compound & symmetry & theory & density of states within about 0.2 eV of the Fermi level [states/eV per atom] & mean Fermi velocity [10⁵ m/s] & elastic constant C11 [GPa] & elastic constant C12 [GPa] & elastic constant C44 [GPa] \\
\hline
cubic HfPdRuGa & #216 & HSE06 & 0.552 & 5.074 & 136.0 & 218.8 & 83.23 \\